First-principles data

Q: What does r²SCAN on HSE06 geometries give for a Mn substitutional on Si in beta-Si$_3$N$_4$ (defect charge -1, total spin 2, approximate point group Cs)?
A: The sum of Mn atomic spin populations is 3.56 electrons, the sum of N atomic spin populations is 0.32 electrons and the sum of Si atomic spin populations is 0.13 electrons.